{"compound": "Pd5Au2Cu", "space_group": "I4/mmm", "system": "point defect V_Cu^{×}, vs. pure elements, 32 atoms/cell", "method": "SOGGA", "remark": "doubtful: it includes the strain energy of another functional's geometry", "formation energy [eV]": 1.6}
{"compound": "Nb2TiC3", "space_group": "C2/m", "system": "point defect V_Nb^{×} (site 3 of 3), vs. pure elements, 36 atoms/cell", "method": "HSE06 hybrid DFT", "remark": "doubtful: it includes the strain energy of another functional's geometry", "formation energy [eV]": 6.0}
{"compound": "MgZr2Al", "space_group": "P4/mmm", "system": "point defect Al_Mg^{×}, vs. pure elements, 36 atoms/cell", "method": "DFT (PBEsol)", "formation energy [eV]": -0.7}
{"compound": "CaInClBr2", "space_group": "Cmcm", "system": "point defect V_Cl^{×}, vs. pure elements, 30 atoms/cell", "method": "DFT-LDA", "remark": "doubtful: it includes the strain energy of another functional's geometry", "formation energy [eV]": 4.2}
{"compound": "Ti7MoC4", "space_group": "R3m", "system": "point defect V_Ti^{×} (site 2 of 3), vs. pure elements, 24 atoms/cell", "method": "DFT-LDA", "remark": "doubtful: it includes the strain energy of another functional's geometry", "formation energy [eV]": 4.7}
{"compound": "TaNi7", "space_group": "P-6m2", "system": "neutral N interstitial, 24-atom cell, Ta-rich", "method": "HSE06 hybrid DFT", "remark": "doubtful: it includes the strain energy of another functional's geometry", "formation energy [eV]": 0.0}
{"compound": "Rb2AgCoCl6", "space_group": "Fm-3m", "system": "neutral Ag-on-Rb antisite, 40-atom cell, from the pure elements", "method": "r2SCAN meta-GGA", "formation energy [eV]": 4.2}
{"compound": "SrAg2Zn", "space_group": "R-3m", "system": "point defect C_i^{×}, vs. pure elements, 32 atoms/cell", "method": "r2SCAN meta-GGA", "remark": "doubtful", "formation energy [eV]": 2.7}
{"compound": "ordered GeSe0.5Te0.5", "space_group": "R3m", "system": "point defect Ge_Se^{×}, vs. pure elements, 28 atoms/cell", "method": "rev-vdW-DF2", "remark": "doubtful", "formation energy [eV]": 1.8}
{"compound": "Ru5Pt3", "space_group": "Cmm2", "system": "point defect Pt_Ru^{×} (next to 6 Pt and 6 Ru), 32-atom cell, Ru-rich growth conditions", "method": "PET-MAD-S 1.6 (machine-learned potential)", "formation energy [eV]": 0.3}
{"compound": "Tl2MnCl2Br4", "space_group": "I4/mmm", "system": "point defect Cl_i^{×}, vs. pure elements, 36 atoms/cell", "method": "SevenNet-l3i5 (machine-learned potential)", "remark": "doubtful: the cell's symmetry or starting geometry may have kept it from a lower structure", "formation energy [eV]": 1.0}
{"compound": "Ca2Pt4GaSi3", "space_group": "P-4m2", "system": "point defect V_Si^{×} (4-fold site), vs. pure elements, 40 atoms/cell", "method": "r²SCAN+SOC", "remark": "doubtful: it includes the strain energy of another functional's geometry", "formation energy [eV]": 1.5}
{"compound": "ordered In0.2Al0.8N", "space_group": "Imm2", "system": "point defect V_In^{×}, vs. pure elements, 50 atoms/cell", "method": "SevenNet-0 (machine-learned potential)", "formation energy [eV]": 5.2}
{"compound": "Mg2PdZn5", "space_group": "I4/mmm", "system": "neutral Pd vacancy, 32-atom cell, from the pure elements", "method": "r2SCAN meta-GGA", "formation energy [eV]": 1.8}
{"compound": "In7P2As2Sb3", "space_group": "P1", "system": "point defect V_In^{×} (site 1 of 7), vs. pure elements, 28 atoms/cell", "method": "HSE06 hybrid DFT", "remark": "doubtful: it includes the strain energy of another functional's geometry", "formation energy [eV]": 4.0}
{"compound": "Ti3ZnN", "space_group": "P63/mmc", "system": "point defect H_i^{×}, vs. pure elements, 30 atoms/cell", "method": "PET-OMAD-S (machine-learned potential)", "formation energy [eV]": -0.4}
{"compound": "AgBrCl", "system": "point defect V_Ag^{×} in a sheet, vs. pure elements, 36 atoms/cell", "method": "DFT (PBEsol)", "formation energy [eV]": 1.4}
{"compound": "InGa2AlP4", "space_group": "Pmm2", "system": "point defect V_Al^{×}, vs. pure elements, 32 atoms/cell", "method": "r2SCAN meta-GGA", "remark": "doubtful", "formation energy [eV]": 5.2}
{"compound": "In3GaTeSe3", "space_group": "Pmn21", "system": "point defect Se_Ga^{×}, vs. pure elements, 32 atoms/cell", "method": "r²SCAN+D3(BJ)-ATM", "remark": "doubtful: it includes the strain energy of another functional's geometry", "formation energy [eV]": 2.0}
{"compound": "ScMnRuSi2", "space_group": "I-4m2", "system": "neutral Si vacancy, 25-atom cell, from the pure elements", "method": "r2SCAN meta-GGA", "formation energy [eV]": 3.3}
{"compound": "Sr2CrNbO6", "space_group": "C2/m", "system": "point defect V_Sr^{×}, vs. pure elements, 30 atoms/cell", "method": "DFT (PBEsol)", "remark": "not the ground state", "formation energy [eV]": 5.6}
{"compound": "Ba2Pt4InSn", "space_group": "P-3m1", "system": "neutral Pt vacancy (next to 3 In and 3 Pt), 32-atom cell, from the pure elements", "method": "r²SCAN+SOC", "remark": "doubtful: it includes the strain energy of another functional's geometry", "formation energy [eV]": 0.7}
{"compound": "Li3VOF5", "space_group": "P1", "system": "point defect Vac_F^{×} (site 3 of 5), vs. pure elements, 30 atoms/cell", "method": "MS-B86bl", "remark": "doubtful: it includes the strain energy of another functional's geometry", "formation energy [eV]": 4.7}
{"compound": "Y3SeS2", "space_group": "P-3m1", "system": "point defect V_Y^{×} (next to 3 S and 3 Se), vs. pure elements, 24 atoms/cell", "method": "WC", "remark": "doubtful: it includes the strain energy of another functional's geometry", "formation energy [eV]": 1.2}
{"compound": "Ba2Pd6SnSb", "space_group": "C2/m", "system": "neutral Pd vacancy (site 1 of 2), 30-atom cell, from the pure elements", "method": "HSE06 hybrid DFT", "remark": "doubtful: it includes the strain energy of another functional's geometry", "formation energy [eV]": 0.9}
{"compound": "Cd3ZnS2Se2", "space_group": "Amm2", "system": "point defect V_S^{×} (4-fold site), vs. pure elements, 32 atoms/cell", "method": "DFT (PBEsol)", "formation energy [eV]": 1.3}
{"compound": "cobalt cyanamide", "space_group": "P63/mmc", "system": "point defect V_N^{×}, vs. pure elements, 32 atoms/cell", "method": "r²SCAN+rVV10", "remark": "doubtful: it includes the strain energy of another functional's geometry", "formation energy [eV]": 0.3}
{"compound": "Bi2Sb4Se4Te5", "space_group": "P1", "system": "neutral Se-on-Sb antisite (site 2 of 4), 30-atom cell, from the pure elements", "method": "DFT-LDA", "remark": "doubtful: it includes the strain energy of another functional's geometry", "formation energy [eV]": 1.3}
{"compound": "Ti2Ru", "space_group": "Cmcm", "system": "point defect V_Ru^{×}, 36-atom cell, Ti-rich growth conditions", "method": "r²SCAN+D3(BJ)-ATM", "formation energy [eV]": 1.7}
{"compound": "KB2TaO6", "space_group": "Pmn21", "system": "point defect V_K^{×}, vs. pure elements, 40 atoms/cell", "method": "r²SCAN+D3(BJ)-ATM", "formation energy [eV]": 5.7}
{"compound": "VCrMnSi", "space_group": "F-43m", "system": "point defect Vac_V^{×}, vs. pure elements, 32 atoms/cell", "method": "PET-OMat-S (machine-learned potential)", "formation energy [eV]": 2.3}
{"compound": "ScAgH4Cr2O10", "space_group": "P-1", "system": "point defect V_O^{×} (site 3 of 5), vs. pure elements, 36 atoms/cell", "method": "AM05", "remark": "doubtful: it includes the strain energy of another functional's geometry", "formation energy [eV]": 2.8}